Calculated properties

crystal; space group; case; functional; remark; result; measured
a-In–Ga–Zn–O with cation ratio In:Ga:Zn = 1:1:4; -; "O atom (bonded to 1 Ga and 2 Zn; 3.73 Å from the defect) at an O vacancy (charge 0; the missing O was bonded to 1 In, 1 Ga and 1 Zn; nearest metals Ga at 1.4 Å, Zn at 1.5 Å, In at 2.8 Å, Ga at 3.3 Å and Zn at 3.5 Å)"; HSE06 on r2SCAN geometries; "such values missed their lab check; a learned potential made the glass"; electric quadrupole coupling constant C_Q of the O-17 nucleus 4.59 MHz; -
wz-Al0.75Sc0.25N with a cation-site Ga concentration of 8.33%; -; (0001) film at -1% biaxial strain, one quasi-random Al32Sc12Ga4N48 cell, uniform polarization reversal through the layered hexagonal structure; r2SCAN meta-GGA; -; switched charge density along c divided by two (Ps) 124.0 μC/cm²; -
diamond (C); -; H interstitial (H(i)); DD-RSH-CAM; not checked against measurements; "ZPL position for electron capture by a center of charge +1 3.82 eV; lattice relaxation energy for electron capture by the +1 charge state 1.24 eV; average vibrational quantum for electron capture by a centre of charge +1 111 meV; lower limit of the Huang-Rhys parameter for electron capture at q = +1 11.2; classical energy barrier to non-radiative electron capture by the defect in charge state +1 1.35 eV; photoluminescence peak energy for radiative recombination of a conduction-band electron with the defect in charge state +1 2.58 eV"; -
Mo; Im-3m; freestanding 0.44-nm-diameter nanowire oriented along the [100] direction, 3 atoms per repeat; r2SCAN meta-GGA; "partly reconstructed from the ideal cut; magnetic here, unlike the bulk, perhaps spuriously"; "maximum atomic magnetic moment 0.12 Bohr magnetons; minimum atomic magnetic moment m_min (negative when opposite to the largest moment) -0.10 Bohr magnetons; signed sum of atomic magnetic moments in the 3-atom cell 0.12 Bohr magnetons"; -
vapor-phase InF(NH2) splitting into neutral InF and NH2 fragments; -; -; ωB97M-V//ωB97X-D3(BJ); not checked against measurements; bond dissociation energy at 0 K 0.82 eV; -
InGaZnO4; P2/m; Li-for-Zn substitution (LiZn), Ga and Zn ordered in rows, charge 0, spin 1/2, about C1 symmetry, nucleus: O with 1 Ga at 1.91 Å, 1 Li at 2.03 Å and 1 Zn at 2.03 Å, with the most spin; HSE06 hybrid DFT; -; "principal component of A(¹⁷O) with the smallest absolute value 75.5 MHz; ¹⁷O HFC principal value Aii (second largest in magnitude) 77.2 MHz; largest-magnitude principal value of the ¹⁷O hyperfine tensor -304 MHz; core-polarization contribution to the ¹⁷O isotropic hyperfine coupling constant 109 MHz"; -
clean Cu(111) surface; -; "reaction [C5H4N]* + RuCp2 → C5H5* + [C5H4N]Ru(C5H5)* (RuCp2 = bis(cyclopentadienyl)ruthenium) at a full inhibitor layer of pyridine (bound by pyridine → C5H4N* + ½ H2; 4.7 per nm²), 1.48 nm² cell"; optB88-vdW//r2SCAN+rVV10; "not checked against measurements; from a constrained structure, not a true saddle"; "TS energy relative to separated reactants 5.60 eV; Ea from the adsorbed state 6.31 eV"; -
Si(100)-(2×1):H,OH with one of each on every dimer and all OH along the same edge of the row; -; "Hf atom (in Cl3Hf; bonded to 3 Cl, and to 2 O of the surface) of the adsorbed product of the step O-H* + HfCl4 → O-HfCl3* + HCl, coverage 0.85 per nm²"; r2SCAN ΔSCF on r2SCAN+rVV10 geometries; "not checked against measurements; the product may have lower forms; less sure for a transition metal in a compound"; initial-state component of the Hf 4f7/2 binding energy shift with respect to Hf coordinated by 4 Cl atoms in gaseous HfCl4 -1.27 eV; -
YCo2B2; I4/mmm; r2SCAN structure; r2SCAN + Boltzmann transport with a constant relaxation time; this method missed its lab check on Hall coefficients for a constant mean free path; "low-field ordinary Hall constant at 295 K for a field applied along the a direction (positive if hole-like) 2.01 ×10⁻¹⁰ m³/C; ordinary Hall resistivity per unit field ρH/B at 295 K for weak B along c (negative for electron-like conduction) 2.42 ×10⁻¹⁰ m³/C; directionally averaged low-field Hall coefficient R0 at T = 295 K 2.15 ×10⁻¹⁰ m³/C"; -
gaseous Al(CH2CHCH2)I2; -; 10 Pa in 100 Pa of N2; unimolecular rate theory on PBE0-D3(BJ); the same calculation in ωB97M-V missed its lab check on main-group rates; "log10 of the total first-order rate constant for one-step unimolecular decomposition, in s⁻¹, at 100 °C -12.9; log10 of the total first-order rate constant for one-step unimolecular decomposition, in s⁻¹, at 200 °C -7.4; log10 of the total first-order rate constant for one-step unimolecular decomposition, in s⁻¹, at 300 °C -3.6; log10 of the total first-order rate constant for one-step unimolecular decomposition, in s⁻¹, at 400 °C -0.7; T_dec (total one-step unimolecular decomposition rate = 0.01 s⁻¹) 355 °C"; -
solution-phase reaction HF + Si(OH)2(NH2)(NHSiH3) → SiH3(NH2) + SiF(OH)2(NH2) (solvent: water); -; undissociated molecules at 1 mol/L in pure water, no explicit solvent; PBE0-D3(BJ)/SMD//B3LYP-D4; "checked against only a few measurements; the continuum hydrates HF too weakly"; ΔG at 25 °C -72.2 kJ mol⁻¹; -
Rh; Fm-3m; (465) slab, unreconstructed, vicinal to (111); RPBE on rescaled PBEsol geometries; not checked against measurements; E_vac − EF 4.76 eV; Rh (Fm-3m): work function 4.68 eV (thermionic emission)